DFT results

| Compound | Case | Theory | Remark | Result |
|---|---|---|---|---|
| (101) surface of α-cristobalite SiO₂ with a single-silanol density of 4.9 nm⁻² | C atom (in C6H14NSi; bonded to 3 H and Si; one of 2 alike) of the adsorbed product of the step O-H* + SiMe3(NC4H8) → O-SiMe2(NC4H8)* + CH4, at a coverage of 0.61/nm² | r²SCAN+rVV10 | the product may have lower forms | carbon–hydrogen bond length 1.09 Å; carbon–silicon bond length 1.85 Å; height h above the top non-H atom of the adsorbate-free slab 1.9 Å |
| gaseous butanethiol (BuSH) | C atom (bonded to 2 H and 2 C; the higher in binding energy of 2 such), free gas-phase molecule | r²SCAN+rVV10 | - | carbon–hydrogen bond length 1.10 Å; length of the shortest carbon–carbon bond 1.52 Å; length of the longest carbon–carbon bond 1.53 Å |
| hydroxylated monoclinic HfO2(-111), with 2.3 terminal OH and 2.3 bridging OH per nm² | C atom (bonded to 3 H and C) of intact adsorbed Si(nPr)(OMe)3, coverage 0.76 per nm² | r²SCAN+rVV10 | - | carbon–hydrogen bond length 1.09 Å; carbon–carbon bond length 1.52 Å; height h above the top non-H atom of the adsorbate-free slab 2.7 Å |
| (110) surface of molybdenum with a 2×1 superstructure of oxygen in threefold hollows at half-monolayer coverage | C atom (bonded to H, O and 2 C) of intact adsorbed AlMe2(OiPr), at a coverage of 0.89/nm² | r²SCAN+rVV10 | at best metastable, as a reacted form is lower | carbon–hydrogen bond length 1.09 Å; carbon–oxygen bond length 1.49 Å; carbon–carbon bond length 1.51 Å; height h above the top non-H atom of the adsorbate-free slab 1.8 Å |
| gaseous ethylbenzene (PhEt) | C atom (bonded to H and 2 C; the 3rd highest in binding energy of 3 such; one of 2 alike), isolated molecule | r²SCAN+rVV10 | - | carbon–hydrogen bond length 1.09 Å; carbon–carbon bond length 1.39 Å |
| amorphous Al2O3 with 7.2 F per nm² | C atom (bonded to 3 H and In; one of 2 alike) of intact adsorbed InMe3, coverage 0.90 per nm² | r²SCAN+rVV10 | one small patch, and a learned potential made the glass; the surface is metastable, as it has a lower form; at best metastable, as a reacted form is lower; a bond of the surface opens | carbon–hydrogen bond length 1.09 Å; carbon–indium bond length 2.13 Å; height h above the top non-H atom of the adsorbate-free slab 2.5 Å |
| bare Ru(0001) | C atom (in C2H3O; bonded to 3 H and C) of reacted MeCHO (split into C2H3O (on Ru) and H (on Ru)), coverage 0.99 per nm² | r²SCAN+rVV10 | other products may be lower | carbon–hydrogen bond length 1.09 Å; carbon–carbon bond length 1.50 Å; height h above the top non-H atom of the adsorbate-free slab 3.1 Å |
| bare Ir(111) | C atom (in C14H17Ru; bonded to 3 H and C; 4.9 Å above the adsorbate-free surface's top heavy atom) of reacted Ru(EtCp)2 (split into C14H17Ru (on Ir) and H (on Ir)), coverage 0.98 per nm² | r²SCAN+rVV10 | other products may be lower | carbon–hydrogen bond length 1.09 Å; carbon–carbon bond length 1.52 Å |
| gaseous tetrakis(ethylmethylamido)hafnium (Hf(NEtMe)4) | C atom (bonded to 3 H and C; one of 4 alike), free gas-phase molecule | r²SCAN+rVV10 | - | carbon–hydrogen bond length 1.09 Å; carbon–carbon bond length 1.52 Å |
| pristine (-111) facet of m-ZrO₂ | C atom (in C5H7O2; bonded to H and 2 C) of reacted acetylacetone (enol) (split into C5H7O2 (on Zr) and H (on O)), at a coverage of 0.75/nm² | r²SCAN+rVV10 | other products may be lower | carbon–hydrogen bond length 1.08 Å; carbon–carbon bond length 1.40 Å; height h above the top non-H atom of the adsorbate-free slab 2.4 Å |
| pristine TiN (100) facet | C atom (bonded to 3 H and C; 4.3 Å above the adsorbate-free surface's top heavy atom) of intact adsorbed tBuCOOH, at a coverage of 0.86/nm² | r²SCAN+rVV10 | at best metastable, as a reacted form is lower | carbon–hydrogen bond length 1.09 Å; carbon–carbon bond length 1.53 Å |
| pristine W(110) | C atom (in C6H15NSi; bonded to 3 H and C; one of 3 alike) of reacted SiH3(NiPr2) (split into C6H16NSi (on W) and H (on W)), at a coverage of 0.88/nm² | r²SCAN+rVV10 | other products may be lower | carbon–hydrogen bond length 1.09 Å; carbon–carbon bond length 1.53 Å; height h above the top non-H atom of the adsorbate-free slab 4.5 Å |
| H/Si(100)-(2×1) (1 ML, one H per dimer atom) | C atom (bonded to 2 H, and to 2 Si of the surface) of intact adsorbed CH2, at a coverage of 0.85/nm² | r²SCAN+rVV10 | at best metastable, as a reacted form is lower; a bond of the surface opens | carbon–hydrogen bond length 1.09 Å; C–Si bond length to the surface 1.93 Å; height h above the top non-H atom of the adsorbate-free slab 0.6 Å |
| clean C54-TiSi₂(001) slab | C atom (bonded to 3 H and Si; one of 4 alike) of intact adsorbed SiMe3(NHSiMe3), at a coverage of 0.64/nm² | r²SCAN+rVV10 | the thin slab distorts; the surface is metastable, as it has a lower form; a bond of the surface opens | carbon–hydrogen bond length 1.09 Å; carbon–silicon bond length 1.86 Å; height h above the top non-H atom of the adsorbate-free slab 3.9 Å |
| AsGa | pair made of substitutional C on the As site and the H interstitial (C_As–Hᵢ), q = 0, C3v | PBEsol at r²SCAN's lattice | - | bond length r(C–H) at the defect centre (64-site cell, one-point Brillouin-zone sampling) 1.121 Å |
| gaseous chlorodimethylindium (InMe2Cl) | C atom (bonded to 3 H and In; one of 2 alike), free gas-phase molecule | r²SCAN+rVV10 | - | carbon–hydrogen bond length 1.09 Å; carbon–indium bond length 2.14 Å |